Computed values

Crystal	Symmetry	System	Theory	Remark	Result
rhombohedral Sc2SeTe2	No. 160	isolated sheet, 1 layer	PBE+D3(BJ)	-	mean nearest-neighbor separation 2.776 Å; vertical distance between the top and bottom atoms 6.705 Å; lattice parameter a 4.009 Å
ZnZr2	-	slab cut parallel to the (100) plane, about 8 Å thick, with Cu for the outermost Zn	DFT (PBE)	-	mean nearest-neighbor separation 2.865 Å; vertical distance between the top and bottom atoms 6.330 Å; nearest-neighbour distance from a substitution site to the rest of the slab 2.795 Å
CuPt-ordered Ga2PAs (11-20) surface	No. 160	4.0 Å film	DFT (PBE)	-	mean nearest-neighbor separation 2.351 Å; z_max − z_min of the slab's atomic positions 2.613 Å; shortest nearest-neighbor distance 2.313 Å
Ga5W2	-	slab cut parallel to the (100) plane, about 14 Å thick, with Al for the outermost Ga	DFT (PBEsol)	-	mean nearest-neighbor separation 2.635 Å; vertical distance between the top and bottom atoms 12.81 Å; nearest-neighbour distance from a substitution site to the rest of the slab 2.540 Å
trigonal Ni2Pt (10-11) surface	No. 164	6.4 Å film	DFT (PBEsol)	-	mean nearest-neighbor separation 2.410 Å; z_max − z_min of the slab's atomic positions 5.004 Å; shortest nearest-neighbor distance 2.348 Å
Hf2NbN3	Immm	(001) surface, 14.2 Å film	DFT (PBEsol)	-	mean nearest-neighbor separation 2.191 Å; z_max − z_min of the slab's atomic positions 12.57 Å; shortest nearest-neighbor distance 2.142 Å
monoclinic GeHfO4 (010) surface	No. 11	3.9 Å film	DFT (PBEsol)	-	mean nearest-neighbor separation 1.811 Å; z_max − z_min of the slab's atomic positions 2.404 Å; shortest nearest-neighbor distance 1.730 Å
monoclinic Zn4S3Se (010) surface	No. 8	9.8 Å film	DFT (PBE)	-	mean nearest-neighbor separation 2.327 Å; z_max − z_min of the slab's atomic positions 8.359 Å; shortest nearest-neighbor distance 2.270 Å
orthorhombic ruthenium monophosphide (RuP)	No. 62	(100) surface, 8.2 Å film	DFT (PBEsol)	-	mean nearest-neighbor separation 2.312 Å; z_max − z_min of the slab's atomic positions 7.335 Å; shortest nearest-neighbor distance 2.276 Å
trigonal magnesium tin nitride (MgSnN2)	No. 156	(11-20) surface, 8.6 Å film	DFT (PBE)	-	mean nearest-neighbor separation 2.034 Å; z_max − z_min of the slab's atomic positions 6.987 Å; shortest nearest-neighbor distance 1.959 Å
chalcopyrite silver selenogallate (110) surface	-	6.4 Å film	DFT (PBE)	-	mean nearest-neighbor separation 2.450 Å; z_max − z_min of the slab's atomic positions 5.074 Å; shortest nearest-neighbor distance 2.348 Å
hexagonal disilver oxide (11-20) surface	No. 164	12.8 Å film	DFT (PBE)	-	mean nearest-neighbor separation 2.287 Å; z_max − z_min of the slab's atomic positions 11.14 Å; shortest nearest-neighbor distance 2.248 Å
rock-salt zirconium(IV) carbide (110) surface	-	5.0 Å film	DFT (PBE)	-	mean nearest-neighbor separation 2.290 Å; z_max − z_min of the slab's atomic positions 3.192 Å; shortest nearest-neighbor distance 2.273 Å
tetragonal ScYN2 (110) surface	No. 123	7.0 Å film	DFT (PBEsol)	-	mean nearest-neighbor separation 2.251 Å; z_max − z_min of the slab's atomic positions 4.740 Å; shortest nearest-neighbor distance 2.164 Å
trigonal Bi2Se (10-10) surface	No. 164	7.2 Å film	DFT (PBEsol)	-	mean nearest-neighbor separation 2.854 Å; z_max − z_min of the slab's atomic positions 7.573 Å; shortest nearest-neighbor distance 2.707 Å
tetragonal iron monoxide (FeO)	No. 131	(101) surface, 9.9 Å film	DFT (PBE)	not the ground state	mean nearest-neighbor separation 1.889 Å; z_max − z_min of the slab's atomic positions 9.315 Å; shortest nearest-neighbor distance 1.853 Å